Simulation summary

Crystal	System	Functional	Remark	Change in adsorption energy from the clean surface (positive if weaker) [eV]
adsorbed CH3CH2OH on Ru(0001) (cyclopentadienyl precoverage 1.9 nm⁻²)	1.59 nm² of surface per periodic cell	rev-vdW-DF2	this method missed its lab check on clean surfaces; the clean surface's cell may differ in width	0.16